(O2)_i in low-density a-InGaZnO4 (ρ = 5.53 g cm⁻³), mean over sites beside voids / DD-PBE0 + transition-state theory with r2SCAN prefactors (remark: a learned potential made the glass; not checked against measurements; it may sooner change its charge at most sites; a lower hop is often missed; one hop doesn't show how mobile it is) / log10 rate of the lowest-barrier O2 diffusion hop, in s⁻¹, charge state 0, T = 100 °C -10.8 / log10 rate of the lowest-barrier O2 diffusion hop, in s⁻¹, charge state 0, T = 250 °C -4.5 / log10 rate of the lowest-barrier O2 diffusion hop, in s⁻¹, charge state 0, T = 400 °C -1.1